First-principles data

Within DFT-r2SCAN, a neutral Ge vacancy defect in Y6Ge3S14 in #143 (under germanium-rich conditions, on the 1c site at fractional coordinates 2/3, 1/3, 0.22) is found to have a change in net magnetic moment of 0.0 μ_B.